| Compound | Method | Remark | Result |
|---|---|---|---|
| glassy Te-Si-Sb-Sn (29 at.% Si, 9 at.% Sb and 8 at.% Sn, balance Te) | DFT-r2SCAN | a learned potential made the glass | DC dielectric constant 17.796 |
| amorphous Hf42Ti31Ta27 oxide | DFT-r2SCAN | a learned potential made the glass | DC dielectric constant 21.127 |
| glassy Si32.3Al8.6O22.5N36.7 | DFT-r2SCAN | a learned potential made the glass | DC dielectric constant 7.603 |
| amorphous Hf58Al17Sc15Mg10 oxide | DFT-r2SCAN | a learned potential made the glass | DC dielectric constant 17.260 |
| glassy Se-As-Ge (28 at.% As and 25 at.% Ge, balance Se) | DFT-r2SCAN | a learned potential made the glass | DC dielectric constant 11.958 |
| amorphous As23Ge21Te56 | DFT-r2SCAN | a learned potential made the glass | DC dielectric constant 24.617 |
| glassy Ge-Se-As (35 at.% Se and 30 at.% As, balance Ge) | DFT-r2SCAN | a learned potential made the glass | DC dielectric constant 14.317 |
| glassy Hf-Al-Sr-O (cation ratio Hf:Al:Sr = 53:36:11) | DFT-r2SCAN | a learned potential made the glass | DC dielectric constant 14.562 |
| amorphous Hf51Y23Zr15Si11 oxynitride with 16% N | DFT-r2SCAN | a learned potential made the glass | DC dielectric constant 19.612 |
| amorphous As27Ge5Se68 | DFT-r2SCAN | a learned potential made the glass | DC dielectric constant 9.178 |
| glassy Te-Se-Ge (32 at.% Se and 24 at.% Ge, balance Te) | r²SCAN+rVV10 | a learned potential made the glass | relative permittivity εr (static) 16.2 |
| glassy Hf-W-O (cation ratio Hf:W = 85:15) | DFT-r2SCAN | a learned potential made the glass | DC dielectric constant 17.683 |
| amorphous Zr48Si26Hf17La9 oxide | DFT-r2SCAN | a learned potential made the glass | DC dielectric constant 15.853 |
| glassy Zn-Ge-In-O (cation ratio Zn:Ge:In = 68:19:13) | DFT-r2SCAN | a learned potential made the glass | DC dielectric constant 12.004 |
| glassy Ta-La-Hf-O (cation ratio Ta:La:Hf = 57:33:10) | DFT-r2SCAN | a learned potential made the glass | DC dielectric constant 18.945 |
| glassy SiN0.639 (2.563 g/cc) | DFT-r2SCAN | a learned potential made the glass | DC dielectric constant 11.825 |
| glassy Sb-S (49 at.% S, balance Sb) | DFT-r2SCAN | a learned potential made the glass | DC dielectric constant 26.204 |
| amorphous Ta62Hf17Ge11Si10 oxide | DFT-r2SCAN | a learned potential made the glass | DC dielectric constant 13.506 |
| glassy Al-Hf-Sr-O (cation ratio Al:Hf:Sr = 55:40:5) | DFT-r2SCAN | a learned potential made the glass | DC dielectric constant 13.101 |
| amorphous Hf71Si23La6 oxide | DFT-r2SCAN | a learned potential made the glass | DC dielectric constant 15.629 |
| glassy Ti-Ga-La-Hf-O (cation ratio Ti:Ga:La:Hf = 65:13:12:10) | DFT-r2SCAN | a learned potential made the glass | DC dielectric constant 29.139 |
| glassy Si-Li-B-O (cation ratio Si:Li:B = 69:24:7) | DFT-r2SCAN | a learned potential made the glass | DC dielectric constant 4.726 |
| glassy Zr-La-Hf-O (cation ratio Zr:La:Hf = 58:25:17) | DFT-r2SCAN | a learned potential made the glass | DC dielectric constant 23.742 |
| glassy Al-Hf-Ti-O (cation ratio Al:Hf:Ti = 35:33:32) | DFT-r2SCAN | a learned potential made the glass | DC dielectric constant 17.549 |
| glassy Si-Zr-Mg-O (cation ratio Si:Zr:Mg = 75:16:9) | DFT-r2SCAN | a learned potential made the glass | DC dielectric constant 6.009 |
| glassy In-Si-Ga-O (cation ratio In:Si:Ga = 61:25:14) | DFT-r2SCAN | a learned potential made the glass | DC dielectric constant 12.194 |
| glassy Hf-Si-Al-O (cation ratio Hf:Si:Al = 41:32:27) | DFT-r2SCAN | a learned potential made the glass | DC dielectric constant 9.428 |
| amorphous Y62Hf16La13Si9 oxide | DFT-r2SCAN | a learned potential made the glass | DC dielectric constant 17.815 |
| glassy ITO (Sn:In = 68:32) | DFT-r2SCAN | a learned potential made the glass | DC dielectric constant 15.838 |
| glassy Zn-Al-In-Hf-O (cation ratio Zn:Al:In:Hf = 46:30:17:7) | DFT-r2SCAN | a learned potential made the glass | DC dielectric constant 13.869 |
| glassy La-Al-Hf-O (cation ratio La:Al:Hf = 56:30:14) | DFT-r2SCAN | a learned potential made the glass | DC dielectric constant 19.970 |
| amorphous Hf55Nb25Mg12Al8 oxide | DFT-r2SCAN | a learned potential made the glass | DC dielectric constant 18.922 |